With RPBE ΔSCF on r2SCAN+rVV10 geometries, we obtain for a surface Ru atom (bonded to H, 6 Al and 4 Ru, and to C and Ru of the adsorbate; 0.2 Å above the adsorbate-free surface's top heavy atom) beside intact adsorbed (2,4-dimethylpentadienyl)(ethylcyclopentadienyl)ruthenium on bare RuAl (110) substrate (adsorbed at a surface density of 1.00 × 10¹⁴ per cm²) (remark: its lab check passed, but had no case like this; partly dissociated, with a bond stretched by over 18%; its calibration, in a metal, may not carry over) a Ru 3d5/2 core-level binding energy relative to E_F (calibrated against one experimental peak) of 279.15 eV. Calculations on a surface Ru atom (bonded to 2 H and 9 Ru, and to Si of the adsorbate; level with the adsorbate-free surface's top heavy atom; one of 2 alike) beside intact adsorbed SiH2 on 1 ML H(fcc)/Ru(0001) (adsorbed at a surface density of 0.99 × 10¹⁴ per cm²) with r2SCAN ΔSCF on r2SCAN+rVV10 geometries (remark: its lab check passed, but had no case like this; a bond of the surface opens) yield a Ru 3d5/2 core-level binding energy relative to E_F (calibrated against one experimental peak) of 279.80 eV, a Ru 3d5/2 BE shift from the substrate signal of -0.20 eV, a Ru 3d5/2 core-level shift excluding final-state screening, relative to the same line of the substrate of -0.25 eV and a ΔBE_final(Ru 3d5/2) vs. substrate peak of 0.05 eV. Calculations on a Ru atom (in a molecule with no bond to the surface; bonded to 10 C) of intact adsorbed (2,4-dimethylpentadienyl)(ethylcyclopentadienyl)ruthenium on β-Si3N4(0001) surface with 6.0 NH2 and 6.0 NH groups per nm² (adsorbed at a surface density of 0.67 × 10¹⁴ per cm²) with PBEsol ΔSCF on r2SCAN+rVV10 geometries (remark: its lab check passed, but had no case like this; its calibration, in a metal, may not carry over; less sure for a transition metal in a compound) yield a Ru 3d5/2 binding energy (referenced to the vacuum level of the adsorbate-free surface, calibrated to one measured line) of 284.91 eV. Calculations on a Ru atom (in O3Ru; bonded to 3 O, and to Ir of the surface) of the adsorbed product of the step RuO4 → RuO3* + O* on adsorbate-free Ir(111) (adsorbed at a surface density of 0.98 × 10¹⁴ per cm²) with PBEsol ΔSCF on r2SCAN+rVV10 geometries (remark: its lab check passed, but had no case like this; its calibration, in a metal, may not carry over; the product may have lower forms; less sure for a transition metal in a compound) yield a Ru 3d5/2 core-level binding energy relative to E_F (calibrated against one experimental peak) of 281.73 eV. Calculations on a Ru atom (in C5H5O3Ru; bonded to 3 C, and to 2 O of the surface) of the adsorbed product of the step O-Ru(C5H5)* + O3 → O-Ru(C5H5O3)* (earlier: RuCp2 binds at O-H and loses Cp as CpH) on (101) surface of α-cristobalite SiO2 with a single-silanol density of 4.9 nm⁻² (adsorbed at a surface density of 0.61 × 10¹⁴ per cm²) with r2SCAN ΔSCF on r2SCAN+rVV10 geometries (remark: its lab check passed, but had no case like this; its calibration, in a metal, may not carry over; the product may have lower forms; about the mean of a spin-split line; less sure for a transition metal in a compound) yield a Ru 3d5/2 binding energy (referenced to the vacuum level of the adsorbate-free surface, calibrated to one measured line) of 287.03 eV. With r2SCAN ΔSCF on r2SCAN+rVV10 geometries, we obtain for a Ru atom (bonded to 6 C, and to 4 Mo of the surface) of intact adsorbed RuCp2 on adsorbate-free Mo(110) (adsorbed at a surface density of 0.89 × 10¹⁴ per cm²) (remark: its lab check passed, but had no case like this; partly dissociated, with a bond stretched by over 18%; its calibration, in a metal, may not carry over; less sure for a transition metal in a compound) a Ru 3d5/2 core-level binding energy relative to E_F (calibrated against one experimental peak) of 279.77 eV.